Task: estimate the r2SCAN+rVV10 result for a single Ru adatom at an A step (with a square microfacet), with Mg in every third site of its edge, of Ru(0001) (remark: this method missed its lab check on barriers; the adatom is metastable, as it's lower once it enters or rearranges the surface; the slab's magnetism may be an artefact; the added element's arrangement is assumed).
Answer: hopping barrier along the step's foot 1.491 eV, barrier for descending the step by a hop, from its upper edge 0.833 eV and barrier for descending the step by exchange, from its upper edge 0.424 eV

Task: estimate the DFT (PBEsol) result for one adsorbed Cu atom at a B-type step (triangular microfacet) of Cu(111) with an alternating Cu–Bi step edge (remark: the same calculation in r2SCAN+rVV10 missed its lab check on barriers; the adatom is metastable, as it's lower once it enters or rearranges the surface; it may sink or react before it hops; the adatom is partly embedded, or the surface buckles under it; the added element's arrangement is assumed).
Answer: hopping barrier along the step's foot 0.227 eV